- Na3Fe2Se4 (Pnma): hybrid DFT (HSE06) computed electronic band gap 2.33 eV
- CrSnO4 (P21/c): hybrid DFT (HSE06) largest absolute integrated magnetization in any Cr atomic sphere 1.78 Bohr magnetons